DFT results

[LDA] AgCuAl2 (space group P-6m2): average volume per atom = 14.3 Å^3/atom
[PBE] HfTaC2 (space group P4/nmm), SL with (m, n) = (2, 2): average volume per atom = 11.8 Å^3/atom